Simulation summary

Crystal & Method & Remark & Result \\
\hline
bulk diffusion of Al in fcc Ir & DFT (r2SCAN) & this method missed its lab check & overall diffusion activation energy (migration plus any defect formation) 4.11 eV \\
F diffusion along the Σ7 (321)[-111] symmetric tilt grain boundary in bcc Mo & RPBE & the same calculation in r2SCAN missed its lab check & total activation energy for diffusion along [$\bar{1}$11] 0.41 eV; total activation energy for diffusion along [1$\bar{4}$5] 2.39 eV; activation energy difference relative to bulk diffusion, along the easiest direction -0.30 eV; minimum Q$_{gb}$ plus segregation energy, relative to lattice diffusion -2.70 eV \\